[PBEsol+DMFT] HfTaNb2C2 in P3m1, on the lattice of TiTaNb2C2: largest lasting moment of a d shell in the paramagnet = 0.085 μB, largest instantaneous moment of a d shell = 1.680 μB, mass enhancement of the quasiparticles = 1.028
[PBEsol+DMFT] Mn5Al in P4/mmm: largest lasting moment of a d shell in the paramagnet = 2.767 μB, largest instantaneous moment of a d shell = 3.181 μB
[PBEsol+DMFT] CrB-type vanadium monoboride: largest lasting moment of a d shell in the paramagnet = 0.050 μB, largest instantaneous moment of a d shell = 1.760 μB, mass enhancement of the quasiparticles = 1.173
[PBEsol+DMFT] HfRu2In in P4/mmm: largest lasting moment of a d shell in the paramagnet = 0.085 μB, largest instantaneous moment of a d shell = 1.452 μB, mass enhancement of the quasiparticles = 1.131
[PBEsol+DMFT] MnNi5Sn2N2 in I4/mmm: largest lasting moment of a d shell in the paramagnet = 2.846 μB, largest instantaneous moment of a d shell = 3.146 μB
[PBEsol+DMFT] CoSiN2 in P63/mmc: largest lasting moment of a d shell in the paramagnet = 0.207 μB, largest instantaneous moment of a d shell = 1.407 μB, mass enhancement of the quasiparticles = 1.258
[PBEsol+DMFT] TiIrSi2 in Pmc21: largest lasting moment of a d shell in the paramagnet = 0.199 μB, largest instantaneous moment of a d shell = 1.641 μB, mass enhancement of the quasiparticles = 1.140
[PBEsol+DMFT] Sc4TiVNi6 in C2/m, on the lattice of Sc4TiVPd6: largest lasting moment of a d shell in the paramagnet = 0.710 μB, largest instantaneous moment of a d shell = 2.071 μB, mass enhancement of the quasiparticles = 1.336
[PBEsol+DMFT] Ti2ZnAl3 in P63/mmc: largest lasting moment of a d shell in the paramagnet = 0.268 μB, largest instantaneous moment of a d shell = 1.680 μB, mass enhancement of the quasiparticles = 1.255
[PBEsol+DMFT] PdNiAgIn2 in P3m1, at 12 GPa: largest lasting moment of a d shell in the paramagnet = 0.049 μB, largest instantaneous moment of a d shell = 0.919 μB, mass enhancement of the quasiparticles = 1.101
[PBEsol+DMFT] TaTiNbAu in P4mm: largest lasting moment of a d shell in the paramagnet = 0.131 μB, largest instantaneous moment of a d shell = 1.722 μB, mass enhancement of the quasiparticles = 1.089
[PBEsol+DMFT] iron mononitride in I4/mmm: largest lasting moment of a d shell in the paramagnet = 1.950 μB, largest instantaneous moment of a d shell = 2.504 μB, mass enhancement of the quasiparticles = 4.137
[PBEsol+DMFT] CaMnF6 in R-3: largest lasting moment of a d shell in the paramagnet = 2.940 μB, largest instantaneous moment of a d shell = 3.090 μB
[PBEsol+DMFT] Hf2Nb2CN3 in Pmmm: largest lasting moment of a d shell in the paramagnet = 0.087 μB, largest instantaneous moment of a d shell = 1.633 μB, mass enhancement of the quasiparticles = 1.074
[PBEsol+DMFT] CrAlF6 in R-3: largest lasting moment of a d shell in the paramagnet = 2.944 μB, largest instantaneous moment of a d shell = 3.024 μB
[PBEsol+DMFT] ordered TaW0.5Mo0.5 in F-43m: largest lasting moment of a d shell in the paramagnet = 0.000 μB, largest instantaneous moment of a d shell = 1.737 μB, mass enhancement of the quasiparticles = 1.019
[PBEsol+DMFT] CrNi4 in I4/m (remark: doubtful: the result may owe much to the strain of another method's geometry): largest lasting moment of a d shell in the paramagnet = 0.879 μB, largest instantaneous moment of a d shell = 2.313 μB, mass enhancement of the quasiparticles = 1.769
[PBEsol+DMFT] HfNbSn in I4mm: largest lasting moment of a d shell in the paramagnet = 0.194 μB, largest instantaneous moment of a d shell = 1.771 μB, mass enhancement of the quasiparticles = 1.107
[PBEsol+DMFT] InCrO2 in R-3m: largest lasting moment of a d shell in the paramagnet = 2.925 μB, largest instantaneous moment of a d shell = 3.066 μB
[PBEsol+DMFT] Ta2MoSe4Te2 in P3m1, -3.6% uniaxial strain along [11-20], other dimensions held: largest lasting moment of a d shell in the paramagnet = 0.089 μB, largest instantaneous moment of a d shell = 1.789 μB, mass enhancement of the quasiparticles = 1.009
[PBEsol+DMFT] Ta2V3Ge in R-3m: largest lasting moment of a d shell in the paramagnet = 0.253 μB, largest instantaneous moment of a d shell = 1.853 μB, mass enhancement of the quasiparticles = 1.197
[PBEsol+DMFT] HfNi3 in Pm-3m: largest lasting moment of a d shell in the paramagnet = 0.035 μB, largest instantaneous moment of a d shell = 1.015 μB, mass enhancement of the quasiparticles = 1.129
[PBEsol+DMFT] TiPt2Ge3 in Pm: largest lasting moment of a d shell in the paramagnet = 0.144 μB, largest instantaneous moment of a d shell = 1.624 μB, mass enhancement of the quasiparticles = 1.076
[PBEsol+DMFT] antiperovskite Mn4N in Pm-3m, +0.5% uniaxial strain along [001]: largest lasting moment of a d shell in the paramagnet = 3.858 μB, largest instantaneous moment of a d shell = 3.950 μB